Computed values

| crystal | symmetry | method | volume [Å³/atom] |
|---|---|---|---|
| TaRu4Al3 | P4/mmm, #123 | AM05 | 13.8 |